First-principles data

## Zr₃NbCu₂ (space group P4/mmm), (101) slab, 9.3 Å film
WC results
remark: doubtful: it includes the strain energy of another functional's geometry
surface formation energy: 2.03 J m-2

## rutile MgF₂ (space group P4₂/mnm), (110) slab, 16.4 Å film
GGA-PBEsol results
surface formation energy: 0.67 J m-2

## perovskite CaPbO₃, (100) slab, 8.9 Å film
LDA results
remark: doubtful: it includes the strain energy of another functional's geometry
surface formation energy: 1.31 J m-2

## MgZn2Se2Te (space group Cm), (010) surface, 4.2 Å film
r²SCAN results
surface formation energy: 0.33 J m-2

## CaIrGaAl (space group C2/m), (001) slab, 21.3 Å film
PET-OMAD-S (machine-learned potential) results
surface formation energy: 1.02 J m-2

## KTlCu₂Cl₄ (space group I222), (010) slab, 18.4 Å film
GGA-PBEsol results
surface formation energy: 0.15 J m-2

## La₃Cu₂Sn₂ (space group Immm), (100) slab, 6.6 Å film
GGA-PBEsol results
surface formation energy: 1.16 J m-2

## BaSe₃ (space group Cmcm), (001) slab, 14.6 Å film
vdW-DF3-opt1 results
remark: doubtful: it includes the strain energy of another functional's geometry
surface formation energy: 0.33 J m-2

## TiCo₆Al₅ (space group Cmmm), (010) slab, 18.1 Å film
SOGGA results
remark: doubtful: it includes the strain energy of another functional's geometry
surface formation energy: 2.36 J m-2

## RuCuAl₄ (space group P4/nbm), (100) slab, 11.9 Å film
GGA-PBEsol results
surface formation energy: 1.76 J m-2

## Cu₆Zn₅Al (space group Cmmm), (010) slab, 18.9 Å film
HSE12s results
remark: doubtful: it includes the strain energy of another functional's geometry
surface formation energy: 1.19 J m-2

## Cd₅SSe₄ (space group I-4m2), (100) slab, 8.5 Å film
r2SCAN+rVV10 results
surface formation energy: 0.48 J m-2

## Sr2Ag2Ga (space group C2/c), (100) surface, 10.0 Å film
GGA-PBEsol results
surface formation energy: 0.62 J m-2

## Hf₂CN (space group I4₁/amd), (101) slab, 8.1 Å film
rev-vdW-DF2 results
remark: doubtful: it includes the strain energy of another functional's geometry
surface formation energy: 2.65 J m-2

## NaBi3O4Br2 (space group Amm2), (110) surface, 7.8 Å film
PET-OMat-S+D3(BJ) (machine-learned potential) results
surface formation energy: 0.76 J m-2

## V3WCr (space group C2/m), (001) surface, 17.5 Å film
r²SCAN results
surface formation energy: 3.12 J m-2

## Ta₂Co₃Au₂ (space group R-3m), (0001) slab, 19.9 Å film
HISS results
remark: doubtful: it includes the strain energy of another functional's geometry
surface formation energy: 1.37 J m-2

## Cs₂MoOCl₅ (space group I4mm), (100) slab, 14.3 Å film
r2SCAN+D3(BJ) results
remark: doubtful: it includes the strain energy of another functional's geometry
surface formation energy: 0.17 J m-2

## LaCoC (space group P2₁/c), (010) slab, 12.5 Å film
HSE results
remark: doubtful: it includes the strain energy of another functional's geometry
surface formation energy: 1.26 J m-2

## ZrPt₄Pd (space group Cmcm), (010) slab, 5.9 Å film
r2SCAN+SOC results
remark: doubtful: it includes the strain energy of another functional's geometry
surface formation energy: 2.33 J m-2

## AgCuNiSn (space group Ama2), (010) slab, 4.5 Å film
r²SCAN results
surface formation energy: 0.84 J m-2

## La₅PtZn₄ (space group P4/mmm), (110) slab, 10.5 Å film
HSE results
remark: doubtful: it includes the strain energy of another functional's geometry
surface formation energy: 0.80 J m-2

## MgLaCu₂ (space group P6₃/mmc), (10-10) slab, 7.9 Å film
SevenNet-0 (machine-learned potential) results
surface formation energy: 0.97 J m-2

## HfTiPd₄Al₂ (space group P-6m2), (11-20) slab, 6.3 Å film
PET-MAD-S 1.6 (machine-learned potential) results
surface formation energy: 1.88 J m-2

## MgCdTe₂ (space group Pmc2₁), (110) slab, 11.9 Å film
r²SCAN results
surface formation energy: 0.30 J m-2

## MnFePdNi (space group P3m1), (11-20) slab, 7.7 Å film
r²SCAN results
remark: doubtful
surface formation energy: 1.82 J m-2

## NbMo₈ (space group I4/mmm), (110) slab, 20.0 Å film
PET-OMAD-S (machine-learned potential) results
surface formation energy: 3.02 J m-2

## Pd₂AuCu₃ (space group P4/mmm), (110) slab, 6.4 Å film
HSE12s results
remark: doubtful: it includes the strain energy of another functional's geometry
surface formation energy: 1.20 J m-2

## Y₈Al (space group I4/mmm), (101) slab, 8.7 Å film
HSE results
remark: doubtful: it includes the strain energy of another functional's geometry
surface formation energy: 1.03 J m-2

## ScPdAuAg (space group I-4m2), (100) slab, 6.0 Å film
GGA-PBEsol results
surface formation energy: 1.61 J m-2

## MgRuNiGa (space group F-43m), (110) slab, 8.4 Å film
r²SCAN results
surface formation energy: 1.74 J m-2

## Y₂NiSi₂ (space group C2/m), (001) slab, 8.8 Å film
r²SCAN results
surface formation energy: 1.23 J m-2